DFT results

crystal & system & theory & remark & Ti Bader charge [e] & total Bader charge on the ligands [e] & outward displacement Δz of the titanium atom [angstrom] & bond length from the Ti atom to its nearest bonded surface atom [angstrom] & number of unbroken bonds between the Ti atom and the surface \\
\hline
fluorinated anatase TiO2 (101) slab with 10.3 F atoms per square nanometre & top Ti atom (originally bonded to 4 O and 2 F) carrying 3 hfac (the surface has 3 F fewer), 1.16 nm² supercell & r²SCAN+rVV10 & a state may be metastable; crowded by its periodic images & 2.41 & -1.64 & 2.62 & 1.83 & 1 \\